Calculated properties

SiO<sub>2</sub>(101) (α-cristobalite, 4.9 single silanols/nm²), band of the bend of OH bonded to Si (mixed with the Si-O stretch of OH bonded to Si; motion of the slab's own bonds; the lower in wavenumber of 2 such; one mode per cell) at the reacting site after the step O-SiMe3* + [AlMe2(OiPr)]2 → O-Al2Me3(OiPr)2* + SiMe4 (earlier: SiMe3(NMe2) binds at O-H and loses NMe2 as HNMe2), A<sub>cell</sub> = 1.6 nm² by r2SCAN+rVV10 (remark: not checked against measurements; the product may have lower forms) → infrared intensity per cell for polarization perpendicular to the surface 2.9 km/mol
GaN/SiO<sub>2</sub> heterostructure formed on the polar surfaces of GaN, Si atom (bonded to 3 O at 1.55 to 1.56 Å; 2.1 Å from the defect's centre; 5.4 Å into the amorphous SiO2 from the interface at the N face (000-1) of GaN) at an O vacancy (charge +2; 4.1 Å into the amorphous SiO2 from the interface at the N face (000-1) of GaN) in a stack by HSE06 (remark: one small model of the interface) → q_Si (IAO, ground state) 1.88 e
the reaction Rh(acac)(cod)* → Rh(cyclo[CH2CH2CHCHCH2CHCHCH])(acac)* + H* on Rh(211) precovered with 7.9 O per nm², 1.78 nm² cell, acac: acetylacetonate, cod: 1,5-cyclooctadiene by rev-vdW-DF2 (remark: the barrier may be too high, as the path starts above the reactants' lowest state; the surface itself rearranges) → d<sub>TS</sub>(C-H), breaking bond 1.66 angstrom, ν‡ (magnitude of the imaginary frequency, fixed slab) 726 cm^-1, net adsorbate charge at the transition state from Bader analysis 0.57 e, E<sub>ZPE</sub>(TS) − E<sub>ZPE</sub>(IS) -0.16 eV
the aqueous cleavage of the Y-O bond of YF2(H2O)-OY(OH)2(H2O) (a cluster model of Y2O3) by HCl, 3 further explicit waters, etchant at 1 mol/L, its parts already together, an alternative to the lowest path found, a path on which the metal first binds the new group by LC-ωPBE-D3(BJ)/SMD//B3LYP-D4 (remark: this method missed its lab check; the metal has fewer neighbors than in many solids, so may react far more easily than its film; the metal may hold too few waters; ωB97M-V's barriers on metals are below measured ones; forms with a further bridge, which can be much lower, were left out) → Gibbs free energy barrier at 25 °C (largest rise from the reactants or any preceding minimum) 50.9 kJ mol⁻¹
P diffusion along the Σ3 (111)[1-10] symmetric tilt grain boundary in bcc Mo by PBEsol (remark: the same calculation in r2SCAN missed its lab check) → P interstitial(cy) migration barrier along [1-10] 2.24 eV, P interstitial(cy) migration barrier along [11-2] 2.24 eV
initial complex formed between Ta(CH<sub>3</sub>O)(CH<sub>3</sub>)<sub>2</sub>Cl<sub>2</sub> and CH<sub>3</sub>OH in the gas phase before protolytic cleavage to Ta(CH<sub>3</sub>O)<sub>2</sub>(CH<sub>3</sub>)Cl<sub>2</sub> and CH<sub>4</sub>, total electron spin 0 by ωB97X-D3(BJ) → d(H–C) for the bond formed by the reaction 2.32 angstrom, MBO(H–C) for the bond formed during the reaction 0.00
reaction Co(Me-amd)2(g) + AlI3(g) → CoAl(s) + 2 CH3CN(g) + 2 HCN(g) + H2(g) + 3/2 I2(g) + 2 CH4(g), Me-amd: N,N'-dimethylacetamidinate by r2SCAN+rVV10//rev-vdW-DF2 (remark: this method missed its lab check, putting depositions too far uphill) → reaction Gibbs energy at 200 °C with all gaseous species at partial pressures of 1 bar 0.04 eV
near-interface N_O plus H in an a-SiO<sub>2</sub>/a-InGaZnO<sub>4</sub> stack, 1.3 angstroms inside the SiO<sub>2</sub> (amorphous) from interface 1 by HSE06 (remark: one site in one model) → net magnetic moment (spin only) in charge state 0 0.00 μ_B
monoclinic HfO<sub>2</sub>, Zr<sub>Hf</sub>–In<sub>Hf</sub> center, charge 0, spin 1/2, about C1 symmetry, nucleus: Hf with 7 O at 2.05 to 2.24 Å, 2.11 Å from the atom with the most spin by PBEsol on HSE06 geometries (remark: the isotropic part lacks core polarization) → ¹⁷⁷Hf Fermi contact hyperfine interaction -12.2 MHz, axial part (A∥ − A<sub>iso</sub>)/2 of the ¹⁷⁷Hf hyperfine tensor -0.40 MHz
rutile SnO2 (space group P42/mnm), Hf on Sn's site, neutral by PBEsol (partly with r2SCAN force constants) + T-matrix (remark: not checked against measurements) → frequency of the lowest phonon-scattering resonance, sharp or broad, determined from scattering phase shifts 2.3 THz
amorphous In-Zn oxide (In:Zn = 2:1), O atom (bonded to 2 In and 1 Zn; to 3 In and 1 Zn without the defect; 3.01 Å from the defect) at an O vacancy (charge 0; the missing O was bonded to 3 In; nearest metals In at 1.3 Å, In at 1.7 Å, In at 3.4 Å, Zn at 3.5 Å and In at 3.5 Å) by LAK on r2SCAN geometries (remark: such values missed their lab check; a learned potential made the glass; the structure isn't a minimum in HSE06; it may ionize in a larger cell; includes a lasting rearrangement of the glass) → NQCC C_Q for ¹⁷O 2.33 MHz
amorphous Ga-Zn oxide (Ga:Zn = 1:5), O atom (bonded to 1 Ga and 3 Zn; 2.88 Å from the defect) at an O vacancy holding two H (charge 0; as two H on metals; the missing O was bonded to 1 Ga and 3 Zn; nearest metals Ga at 1.8 Å, Zn at 2.0 Å, Zn at 2.7 Å, Zn at 2.8 Å and Zn at 3.1 Å) by r2SCAN (remark: such values missed their lab check; a learned potential made the glass) → NQCC C_Q for ¹⁷O -1.59 MHz, EFG asymmetry parameter η 0.41
the gas-phase protolysis TaBr4I + HI → TaBr3I2 + HBr by ωB97X-D3(BJ) → entropy of activation at 298 K and 1 bar (singlet pathway, from separated reactants) -155.8 J/(mol K), zero-point energy correction to the activation enthalpy from separated reactants (singlet pathway) -3.5 kJ mol⁻¹
amorphous In-Ga-Zn-O (In:Ga:Zn = 2:3:1), O atom (bonded to 3 In at 2.05 to 2.17 Å), quenched sample no. 8, free of defects by LAK on r2SCAN geometries (remark: such values missed their lab check; a learned potential made the glass) → NQCC C_Q for ¹⁷O 5.27 MHz
HfN(100) surface without adsorbates, recoil ejection of Hf from the surface, 0.82 nm² slab at 0 K, Hf launched along the outward normal from 0.14 Å below the top atom, 5 bonds to substrate N by PBEsol on r2SCAN geometries (remark: not checked against measurements) → rigid dissociation energy for loss of neutral Hf (no atoms relaxed) 10.74 eV
otherwise bare amorphous InGaZnO<sub>4</sub> slab carrying 3.4 adsorbed HCl per nm², reaction HCl(g) → HCl(surface, split or whole), A = 1.16 nm² per surface cell by RPBE//r2SCAN+rVV10 (remark: not checked against measurements; a rebuilt layer, which a real surface needn't reach; one patch of a glass that a learned potential made) → average ΔE of reaction over the coverage range from zero to the present coverage -1.62 eV, mean reaction energy between 1.7 nm⁻² and this coverage -1.53 eV